Computed values

Task: estimate the DFT (r2SCAN) result for ZrIrPt2 in P4/mmm.
Answer: states at the Fermi level 0.67 per eV per atom

Task: estimate the DFT (r2SCAN) result for ZrCoSi2 in Immm.
Answer: plasma frequency 2.85 eV, rms Fermi velocity 3.92 ×10⁵ m/s, resistivity times mean free path 25.6 ×10⁻¹⁶ Ω m², lowest plasma frequency 2.60 eV, highest plasma frequency 3.22 eV and resistivity times mean free path along best axis 20.3 ×10⁻¹⁶ Ω m²

Q: What does DFT (r2SCAN) give for Ca3 O6 Se1 in P21/c, No. 14?
A: The mean Bader basin volume (Ca) is 11.5 Å³, the mean Bader basin volume (Se) is 6.2 Å³ and the mean Bader basin volume (O) is 13.3 Å³.

Q: What does hybrid DFT (HSE06) give for Tl2SeBr4Cl2 in I4/mmm?
A: The calculated least direct gap is 2.70 eV, the calculated band gap with spin-orbit coupling is 2.36 eV and the calculated least direct gap with spin-orbit coupling is 2.63 eV.